Simulation summary

r2SCAN+D3(BJ) run on Bi2S2Te (R-3m) finished: ΔE_f = -0.35 eV per atom
BEEF-vdW run on rhombohedral Pt2CoRh (R-3m) (remark: doubtful: it includes the strain energy of another functional's geometry) finished: ΔE_f = 0.03 eV per atom
r2SCAN meta-GGA run on monoclinic SnAlIr2Fe12 (P2/m) finished: ΔE_f = -0.08 eV per atom
MACE-MPA-0 (machine-learned potential) run on IrBiO4 (P21/c) finished: ΔE_f = -1.11 eV per atom
rVV10 run on NaGeBiTe3 (P3m1) (remark: doubtful: it includes the strain energy of another functional's geometry) finished: ΔE_f = -0.37 eV per atom
DFT (PBEsol) run on orthorhombic nickel orthovanadate (Ni3V2O8) (Cmce) (remark: doubtful: it includes the strain energy of another functional's geometry) finished: ΔE_f = -1.64 eV per atom
r2SCAN+D4 run on monoclinic Sb3AsSe6 (P21/m) (remark: doubtful: it includes the strain energy of another functional's geometry) finished: ΔE_f = -0.21 eV per atom
HSE06 hybrid DFT run on monoclinic Ta3Li2N5 (C2/m) (remark: doubtful: it includes the strain energy of another functional's geometry) finished: ΔE_f = -1.18 eV per atom